{"compound": "alpha-alumina", "space_group": "R-3c", "system": "aluminum-site technetium (TcAl), charge -1, spin 1/2, about C3 symmetry, nucleus: Al with 6 O at 1.81 to 1.99 Å, 3.52 Å from the atom with the most spin, mean of 3 alike", "method": "DFT-HSE06", "remark": "the isotropic part lacks core polarization", "²⁷Al Fermi contact coupling A_iso [MHz]": -1.61, "b(²⁷Al) = (A_∥ − A_iso)/2 [MHz]": 0.39}